With GGA-PBEsol, we obtain for Ag2CuAl (C2/c, #15) an average DOS within approximately ±0.4 eV of the Fermi level of 0.269 states/eV per atom. With PET-OMat-S (machine-learned potential), we obtain for NaTaO2S (P4/mmm, #123) a volume per atom of 15.6 Å³/atom.